Simulation summary

At the MACE-MPA-0 (machine-learned potential) level, the Co-Cu compound CoCu₃ in C2/c shows a bulk modulus K of 140 GPa.
According to DFT (PBEsol), the mercury gallium aluminum oxide HgGaAlO₄ in R3m has a bulk modulus K of 170 GPa.
According to MACE-MPA-0 (machine-learned potential), In₂AlGaP₃As in Cm has a bulk modulus K of 75 GPa.
According to DFT (PBEsol), the ruthenium palladium nickel germanide RuPd₂NiGe₂ in P-4m2 has a bulk modulus K of 187 GPa.
At the DFT (PBEsol) level, ordered Zr₀.₂₅Ti₀.₇₅Re₂ in P3m1 shows a bulk modulus K of 275 GPa.
At the CHGNet 0.3.0 (machine-learned potential) level, NiCuO4 in Imma shows a bulk modulus K of 62 GPa.
According to PET-OMat-S (machine-learned potential), TaNbAsP in Imm2 has a bulk modulus K of 181 GPa.
At the PET-OMAD-S (machine-learned potential) level, In₂AlGa₅N₂As₆ in Cm shows a bulk modulus K of 75 GPa.